Calculated properties

We ran DFT-HSE06 on the (110) surface of AlSb in F-43m (15.2 Å film) and found that its E_vac − E_VBM is 5.3 eV. As measured, it has an ionisation energy of 5.22 eV (single crystal, (110) face, 2e+17 carriers per cm³, 300 K, p-type, photoemission threshold).
When a sheet of GeTiO3 in R-3 (1 layer) is calculated with MS2, the E_vac − E_VBM is 6.0 eV.
When the (110) surface of rock-salt SnTe in Fm-3m (9.0 Å film) is calculated with DFT (LDA), the E_vac − E_VBM is 4.7 eV.
We ran r²SCAN+D3(BJ)-ATM on the (010) face of orthorhombic ordered Mg0.6Cd0.4O in Immm (4.4 Å film) and found that its E_vac − E_VBM is 5.2 eV.